Computed values

compound, space group, case, functional, remark, result
B2 ruthenium aluminide, -, Pt_Al defect, r²SCAN, not checked against measurements, isotropic elastic dipole (positive for lattice expansion) 4.8 eV
zinc-blende SiGe, -, "Cr_i defect, atomically ordered alloy, minimum-energy site along the migration pathway", r²SCAN, a rival form or path lies close; not checked against measurements, "elastic dipole P at charge +1, Fermi level at the valence band maximum, with Pij = P δij (positive for expansion of the host) 5.7 eV"
cubic magnesia, "Fm-3m, cubic", "Cd_Mg defect, ground-state configuration in each charge state", r²SCAN, not checked against measurements, "diagonal component of the isotropic elastic dipole tensor, P11 = P22 = P33 (charge state 0, positive for lattice expansion) 9.3 eV"
B2 nickel monoaluminide, -, Ta_Ni defect, r²SCAN, not checked against measurements, isotropic elastic dipole (positive for lattice expansion) 13.5 eV
diamond cubic Si, Fd-3m, "interstitial La, in the lowest form on its migration path", r²SCAN, this method missed its lab check, "elastic dipole P at charge +3, Fermi level at the valence band maximum, with Pij = P δij (positive for expansion of the host) 23.6 eV"
cubic platinum, "Fm-3m, cubic", Ge_Pt defect, RPBE, the same calculation in PBEsol missed its lab check, isotropic elastic dipole (positive for lattice expansion) -0.4 eV